{"formula": "tetragonal tantalum silicide (Ta2Si)", "sg": "I4/mcm", "case": "freestanding NW (wire axis ∥ [110], D = 0.84 nm), wire stoichiometry Ta20Si10, 30 atoms in the 1D unit cell", "xc": "RPBE on rescaled r2SCAN geometries", "remark": "partly reconstructed from the ideal cut", "maximum magnetic moment per atomic site [Bohr magnetons]": 0.16, "minimum local magnetic moment (negative if antiparallel to the largest) [Bohr magnetons]": -0.03, "sum of local magnetic moments per 30-atom cell [Bohr magnetons]": 0.62}
{"formula": "hexagonal Ru", "sg": "P63/mmc", "case": "unsupported (11-20) film with a thickness of 0.68 nm, made, slab of 5 atomic layers, ordered O adlayer (5 atoms/nm²) on the top surface", "xc": "r²SCAN", "remark": "magnetic here, unlike the bulk, perhaps spuriously; functionals differ widely on its moments", "maximum magnetic moment per atomic site [Bohr magnetons]": 1.02, "minimum local magnetic moment (negative if antiparallel to the largest) [Bohr magnetons]": -0.62, "sum of local magnetic moments per 11-atom cell [Bohr magnetons]": 0.71}
{"formula": "cubic Rh", "sg": "Fm-3m", "case": "unsupported (100) film with a thickness of 1.14 nm, made, slab of 6 atomic layers, ordered Cl adlayer (6.9 atoms/nm²) on the top surface", "xc": "RPBE on rescaled r2SCAN geometries", "remark": "functionals differ widely on its moments", "maximum magnetic moment per atomic site [Bohr magnetons]": 0.00}
{"formula": "cubic osmium silicide (OsSi)", "sg": "Pm-3m", "case": "freestanding NW (wire axis ∥ [110], D = 1.18 nm), wire stoichiometry Os18Si18, 36 atoms in the 1D unit cell", "xc": "PBEsol on rescaled r2SCAN geometries", "remark": "functionals differ widely on its moments; its moments gain little, and may vanish with more k-points", "maximum magnetic moment per atomic site [Bohr magnetons]": 0.00}
{"formula": "hexagonal Co", "sg": "P63/mmc", "case": "cleavage fracture on a (0001) plane decorated with Bi_Co substitutional defects, 1 Bi per 4 primitive in-plane unit cells (planar density 4.78 × 10¹⁴ cm⁻²), electrically neutral cell, fracture plane between layers initially 1.98 Å apart", "xc": "GGA-PBEsol", "largest local moment μ_max for a cleavage gap opened by 2.2 Å without relaxation [Bohr magnetons]": 1.79, "maximum local magnetic moment at large rigid separation [Bohr magnetons]": 1.79}
{"formula": "trigonal tantalum nitride (Ta2N)", "sg": "P-3m1", "case": "unsupported (10-10) film with a thickness of 0.71 nm, made, 8-layer slab, Ta-terminated on both sides, outermost Ta–Ta interlayer spacing 0.89 Å before relaxation", "xc": "PBEsol on rescaled r2SCAN geometries", "remark": "functionals differ widely on its moments", "maximum magnetic moment per atomic site [Bohr magnetons]": 0.00}
{"formula": "orthorhombic rhodium silicide (RhSi)", "sg": "Pnma", "case": "freestanding NW (wire axis ∥ [010], D = 1.06 nm), wire stoichiometry Rh10Si10, 20 atoms in the 1D unit cell", "xc": "r²SCAN", "remark": "magnetic here, unlike the bulk, perhaps spuriously; functionals differ widely on its moments; another spin state competes; another spin state is nearly tied, and may conduct very differently", "maximum magnetic moment per atomic site [Bohr magnetons]": 0.13, "minimum local magnetic moment (negative if antiparallel to the largest) [Bohr magnetons]": -0.12, "sum of local magnetic moments per 20-atom cell [Bohr magnetons]": 0.20}
{"formula": "cubic Mo", "sg": "Im-3m", "case": "cleavage fracture on a (100) plane decorated with Sn_Mo substitutional defects, 1 Sn per 4 primitive in-plane unit cells (planar density 2.52 × 10¹⁴ cm⁻²), electrically neutral cell, fracture plane between layers initially 1.58 Å apart", "xc": "r²SCAN", "remark": "r2SCAN probably overstates the clean faces' magnetism", "largest local moment μ_max for a cleavage gap opened by 2.2 Å without relaxation [Bohr magnetons]": 0.50, "maximum local magnetic moment at large rigid separation [Bohr magnetons]": 0.52}